First-principles data

When the (001) facet of ordered Mg<sub>1.5</sub>Zn<sub>0.5</sub>Au<sub>3</sub> in P2<sub>1</sub>/m is calculated with r²SCAN, the surface energy is 0.96 J/m2.